* WIrGa (space group F-43m): r2SCAN+rVV10 mass density 14.50 g/cm³, ΔE vs. competing phases 135 meV/atom, crystal binding energy relative to isolated atoms 6.56 eV/atom
* ThAl$_2$Ge$_2$ (space group P$\bar{3}$m1): isotropic Eliashberg theory in r2SCAN T$_c$ (isotropic Migdal–Eliashberg) 1.0 K
* BiSBr (space group Pnma), window: 150 450: r2SCAN+D4 frequency of the most intense Raman mode in the 150–450 cm⁻¹ range 266 cm⁻¹, absolute Raman efficiency of the dominant line in the 150–450 cm⁻¹ window 3304.7 10⁻⁹ per cm and steradian, total Raman scattering efficiency in the 150–450 cm⁻¹ range (excluding LO modes) 5021.5 10⁻⁹ per cm and steradian, integrated intensity of the strongest Raman peak between 150 and 450 cm⁻¹ relative to the total above 50 cm⁻¹ (LO modes excluded) 32 %, top vibrational frequency ν$_{max}$ at q = 0 (no LO–TO correction) 288 cm⁻¹
* Ba$_2$MgMoO$_6$ (space group Fm$\bar{3}$m): a calculation of effective masses (r2SCAN on HSE06's structure, without spin-orbit coupling) m$_h$* along the lightest direction 2.27 mₑ, highest hole effective mass in any crystal direction 2.27 mₑ, vertical energy spacing from the valence band edge to the next band below 0.00 eV, smallest splitting between the lowest and next conduction bands near the conduction band minimum 0.77 eV, smallest separation ΔE$_{min}$ to the next band for near-edge hole states 0.00 eV, r2SCAN mean effective mass m* of the heavier carrier type 2.27 mₑ
* BaPb$_4$S$_5$ (space group I4/m): r2SCAN+rVV10, averaged at 300 K avg. m$_h$* 0.48 mₑ
* As1 Ba3 Br3 (space group Pm-3m): DFT (r2SCAN) high-frequency dielectric constant ε$_∞$ (r2SCAN) 4.58
* Rb$_2$ZnTiSe$_4$ (space group C2): DFT (r2SCAN) magnetization M 0.00 μ_B/atom
* BaSrNCl (space group P2$_1$/m): r2SCAN, of the electrons alone linear birefringence 0.144, refr. index 2.141
* Mg2ZnBN3 (space group P-6m2): an independent-particle absorption spectrum (r2SCAN+rVV10, shifted to HSE06's gap) double refraction for 589 nm light 0.144, refractive index at a wavelength of 589 nm 2.22, calculated optical absorption edge minus bandgap 0.03 eV
* Ba2Au (space group R-3m): r2SCAN+rVV10 formation enthalpy -0.51 eV/atom
* CaI$_2$ (space group Pnma), temperature: 300: Boltzmann equation in PET-MAD, on a structure that the potential relaxed and DFT didn't coherence (tunnelling) conductivity normalised to total κ$_L$ at room temperature (BTE, MLIP force constants) 8 %, proportion of heat-carrying phonon scattering due to 4-phonon interactions at room temperature (Peierls-Boltzmann equation, machine-learning force field) 19 %, Λ$_{50}$ at room temperature (phonon BTE, MLIP) 14.4 nm
* CuBe$_4$As$_3$ (space group Ibca): hybrid DFT (HSE06) calculated minimum direct energy gap 1.47 eV